nickel interstitial in amorphous Si2N2O, defect charge 0, ensemble average over cells; DFT-r2SCAN (remark: a learned potential made the glass); atoms-in-molecules charge of Ni in the pre-migration state: 0.01 e; N↑ − N↓ in the initial state of migration: 0.0 μ_B; nearest-neighbor distance of Ni in the initial state of migration: 1.92 Å; strain energy of the amorphous host at the initial state of the hop: 1.31 eV
nickel interstitial in amorphous La2O3, charge +3 e, most stable site in each amorphous cell, cell-averaged; DFT-r2SCAN (remark: a learned potential made the glass); Bader partial charge of nickel: 1.30 e; total spin moment M_tot: 2.3 μ_B
clean Rh(111) surface, Ni atom (in C3NiO3; bonded to 3 C, and to 3 Rh of the surface) of the adsorbed product of the step Ni(CO)4 → Ni(CO)3* + CO*, adsorbed at an areal density of 1.01/nm²; r2SCAN on r2SCAN+rVV10 geometries (remark: the product may have lower forms); net Bader charge of the nickel atom in the ground state: 0.45 e; q_Bader(Ni) with the core hole (hole charge included): 0.52 e; adsorbate's uptake of Bader electrons in response to core ionisation (overstates the charge transfer): 0.85
nickel interstitial in amorphous In2O3, defect charge +2, ensemble average over cells; DFT-r2SCAN (remark: a learned potential made the glass; charge or spin leaves the guest in some cells; an electronic state is unsure); atoms-in-molecules charge of Ni in the pre-migration state: 1.29 e; N↑ − N↓ in the initial state of migration: 1 μ_B; nearest-neighbor distance of Ni in the initial state of migration: 1.91 Å; strain energy of the amorphous host at the initial state of the hop: 3.89 eV